Simulation summary

| Compound | Symmetry | System | Functional | Remark | Result |
|---|---|---|---|---|---|
| NaCdSb | Pnma | Te substitutional on Sb, doped with 12.5% tellurium | PBEsol+D3 | - | calculated gap between filled and empty levels 0.000 eV |
| CoNi<sub>3</sub>O<sub>4</sub> | P2/m | Cu substitutional on Co, sublattice concentration 1/4 | GGA-PBEsol | - | calculated gap between filled and empty levels 0.000 eV |
| HfZrTi<sub>2</sub>Se<sub>8</sub> | Pm | neutral missing Ti atom (site 1 of 2), supercell of 24 atoms | GGA-PBEsol | - | calculated gap between filled and empty levels 0.056 eV |
| In<sub>2</sub>AlAs<sub>3</sub> | P3m1 | neutral missing As atom (next to 1 Al and 3 In), supercell of 24 atoms | DFT-LDA | - | calculated gap between filled and empty levels 0.000 eV |
| ordered InTe0.25Se0.25S0.5 | P3m1 | neutral In antisite on the S site (site 1 of 2), 32-atom host supercell | DFT-LDA | - | calculated gap between filled and empty levels 0.000 eV |
| In<sub>7</sub>GaAsSb<sub>7</sub> | P1 | neutral Sb-on-In antisite (site 6 of 7), supercell of 32 atoms | GGA-PBEsol | - | calculated gap between filled and empty levels 0.000 eV |
| NaCdP | P6<sub>3</sub>mc | In substitutional on Cd, sublattice concentration 1/8 | PW91 | doubtful: the moment doesn't fit the electron count, so bands are partly filled on this k-mesh | calculated gap between filled and empty levels 0.000 eV |
| GaAlAsSb | Pm | - | GGA-PBE | - | calculated gap between filled and empty levels 0.097 eV |
| ordered Hf<sub>0.75</sub>Zr<sub>0.25</sub>O<sub>2</sub> | Pmm2 | neutral missing Hf atom (site 1 of 2), supercell of 24 atoms | GGA-PBEsol | - | calculated gap between filled and empty levels 0.000 eV |
| GeSi<sub>2</sub>N<sub>4</sub> | Cc | vanadium substitutional on Si (site 1 of 2), sublattice concentration 1/8 | HSE | - | calculated gap between filled and empty levels 2.547 eV; net spin moment of the cell 1 μB; largest spin moment on one atom 0.982 μB |
| ReSTe | I-4m2 | - | GGA-PBE | - | calculated gap between filled and empty levels 0.066 eV |
| In<sub>3</sub>GaP<sub>3</sub>As | R3m | neutral P-on-Ga antisite, supercell of 32 atoms | DFT-LDA | - | calculated gap between filled and empty levels 0.000 eV |